Calculated properties

MnRuH3 (space group R-3c, #167) by r²SCAN -> average volume per atom 7.9 Å³/atom
ZrFe4Al8 (space group I4/mmm, #139) by r²SCAN -> mass per unit volume 4.81 g/cm³, energy relative to the most stable decomposition products -30 meV atom⁻¹, E_coh per atom 4.46 eV per atom, DOS at E_F 0.42 per eV per atom
Mn4P2S (space group I-4m2, #119) by HSE -> calculated smallest direct band-gap energy E_g,dir 0.97 eV
HoTaOs2 (space group Fm-3m) by GGA-PBE (remark: 4f moments left out) -> net magnetization 0.00 μ_B/atom